First-principles data

Q: What does SevenNet-l3i5 (machine-learned potential) give for TaIrNi2 (space group P4/mmm)?
A: The ΔEf is -0.43 eV atom⁻¹.

Task: estimate the r²SCAN+D3(BJ) result for Rb3NaAu2Bi2 (space group Pm).
Answer: computed Eg (direct) 0.994 eV

Task: estimate the r²SCAN result for Ta₂Nb₂CN₃ (space group #8) (-3% axial strain in the [100] direction).
Answer: a 11.86 Å, cell parameter along the b axis 3.016 Å, c lattice constant 5.185 Å, mass per unit volume 11.79 g cm⁻³, avg. NN distance rNN 2.163 Å and d_min(Ta–first shell) 2.149 Å

Q: What does PET-OMat-S (machine-learned potential) give for Zr₅In₂N₃ (space group #166)?
A: The Voigt–Reuss–Hill shear modulus is 76.80 GPa, the VRH-averaged elastic modulus E is 193.9 GPa, the elastic stiffness coefficient c11 is 239.4 GPa, the elastic stiffness coefficient c12 is 87.20 GPa, the elastic stiffness coefficient c13 is 87.87 GPa and the elastic stiffness coefficient c33 is 221.5 GPa.

Task: estimate the HSE result for TmNiGe (space group #194).
Answer: computed band gap 0.00 eV

Q: What does r²SCAN give for PbTiSe₃ (space group #221)?
A: The DOS within ~0.2 eV of EF is 0.388 states/eV per atom.

Task: estimate the MACE-MPA-0 (machine-learned potential) result for Zr2Mn (space group I4/mmm).
Answer: ΔEf -0.04 eV atom⁻¹

Task: estimate the HSE result for rhombohedral Al₄C₃ (strained +2.25% in shear between [0001] and [112̄0]).
Answer: computed band gap 2.13 eV
In experiments on unstrained Al4C3 (R-3m), the band gap is 2.0 eV (approximate value).

Task: estimate the r²SCAN+D3(BJ) result for SbAs (space group #15) (remark: doubtful: the cells may differ in a second way, such as a distortion that only some of them made, so their differences needn't come from the stated change).
Answer: DOS within ~0.4 eV of EF 0.157 states/eV per atom and E − E(Imm2 ordering) 26.05 meV per atom

Q: What does GFN1-xTB (tight binding) give for SiN2 (space group Pa-3)?
A: The directionally averaged hole effective mass (harmonic mean) is 1.215 m_0.

Task: estimate the r²SCAN result for VW₄Ge₃ (space group #140) (ε_biax = -0.75% in the (001) plane).
Answer: relative change in the (001) interplanar spacing 0.591 %

Q: What does PET-OMAD-S (machine-learned potential) give for MgHg₃Se₄ (space group #7) (+2% axial strain in the [001] direction)?
A: The strain energy per atom is 1.327 meV per atom and the uniaxial stress (tension positive) is 0.775 GPa.

Q: What does mBEEF give for LuHfN2 (space group R-3m)?
A: The volume is 12.3 Å3/atom.

Q: What does GGA-PBEsol give for Pb₂CdSeTe₂ (space group #139)?
A: The DOS within ~0.2 eV of EF is 0.128 states/eV per atom.

Task: estimate the GGA-PBEsol result for Ba₅Sb₂OTe (space group #123) (remark: without LO-TO splitting).
Answer: highest optical phonon frequency at Γ 227 cm-1

Q: What does WC give for TiTaAl6 (space group C2/m) (remark: doubtful: it includes the strain energy of another functional's geometry)?
A: The ΔEf is -0.37 eV atom⁻¹.

Task: estimate the GGA-PBEsol result for Co₆SiSb (space group #123) (-2.25% axial strain in the [001] direction).
Answer: net magnetization 0.19 μB/atom

Q: What does r²SCAN give for Li2CdSn (space group F-43m)?
A: The bulk modulus is 44 GPa.

Task: estimate the LAK result for Ca₃Hg₃As₂Sb (space group #189) (remark: doubtful).
Answer: DOS within ~0.2 eV of EF 0.253 states/eV per atom

Q: What does r²SCAN give for ZrNiPdSi₂ (space group #119)?
A: The DOS within ~0.2 eV of EF is 0.558 states/eV per atom, the Voigt–Reuss–Hill shear modulus is 74.35 GPa, the VRH-averaged elastic modulus E is 195.7 GPa, the elastic stiffness coefficient c11 is 243.0 GPa, the elastic stiffness coefficient c12 is 125.0 GPa and the elastic stiffness coefficient c13 is 144.9 GPa.

Task: estimate the DFT-LDA result for Sr₂RuSe₄ (space group #139).
Answer: volume 25.0 Å3/atom

Q: What does HSE give for CoNi₃Sn₂ (space group #164) (ε_biax = -1.2% in the (0001) plane)?
A: The computed band gap is 0.00 eV.

Q: What does r²SCAN give for Ba₃RuFe₂O₉ (space group #164)?
A: The DOS within ~0.4 eV of EF is 0.187 states/eV per atom, the DOS spin polarization near EF is 19.67 % and the largest atomic spin magnetic moment is 3.634 μB.

Task: estimate the GGA-PBEsol result for LaFeIrSi2 (space group F222) (F222 order).
Answer: ΔEf -0.88 eV atom⁻¹

Q: What does PET-MAD-S 1.6 (machine-learned potential) give for Cu2TiN2 (space group P-3m1)?
A: The Voigt–Reuss–Hill shear modulus is 93.59 GPa, the VRH-averaged elastic modulus E is 240.7 GPa, the elastic stiffness coefficient c11 is 375.0 GPa, the elastic stiffness coefficient c12 is 106.3 GPa, the elastic stiffness coefficient c13 is 128.0 GPa and the elastic stiffness coefficient c33 is 241.8 GPa.

Task: estimate the vdW-DF-cx result for TiNi₃ (space group #59).
Answer: computed band gap 0.00 eV

Q: What does r²SCAN give for In5GaP5As (space group P3m1)?
A: The a is 4.146 Å, the c lattice constant is 20.36 Å, the mass per unit volume is 4.786 g cm⁻³ and the avg. NN distance rNN is 2.515 Å.

Task: estimate the GGA-PBEsol result for In₈N₇Sb (space group #115).
Answer: wavenumber of the lowest-lying optical phonon at the Brillouin zone centre (negative if imaginary) 58.13 cm-1

Q: What does r²SCAN give for Sc₂Cu₂Ga (space group #127) (-1.2% axial strain in the [110] direction)?
A: The a is 6.868 Å, the c lattice constant is 3.556 Å, the mass per unit volume is 5.678 g cm⁻³, the avg. NN distance rNN is 2.574 Å, the d_min(Ga–first shell) is 2.700 Å and the maximum first-shell bond length around gallium is 2.723 Å.

Q: What does r²SCAN+SOC give for BaSrMg₂In₆ (space group #21)?
A: The computed band gap is 0.00 eV.

Task: estimate the r²SCAN result for HfNi₇ (space group #187).
Answer: ΔEf -0.14 eV atom⁻¹

Task: estimate the MS-B86bl result for MnCo₂Pb (space group #225) (-1.5% axial strain in the [001] direction).
Answer: net magnetization 1.33 μB/atom